Calculations on a 2D sheet of Ni5AlSe2 [I4/mmm, No. 139] (3 layers) with HSE06+D3(BJ) yield an electron work function of 5.0 eV.